First-principles data

[r2SCAN+rVV10] single Mo adatom on graphene under 3% of biaxial tension (remark: functionals disagree on its spin): shortest distance to an C atom at the transition state of the lowest-barrier hop = 2.39 Å, zTS − z_top(clean) for the lowest-barrier hop = 2.43 Å, Bader partial charge at the lowest-barrier hop's transition state = 0.38 e, adatom spin moment magnitude (Hirshfeld) at the lowest-barrier hopping saddle point = 5.15 Bohr magnetons
[PBEsol on HSE06 geometries] alpha-alumina, Al-site Y next to the O self-interstitial, charge +1, spin 1/2, about C1 symmetry, nucleus: Al with 6 O at 1.79 to 2.09 Å, 2.71 Å from the atom with the most spin: quadrupole coupling constant CQ(²⁷Al) = 4.07 MHz, spin density integrated over the atom's Voronoi cell = 0.001 electrons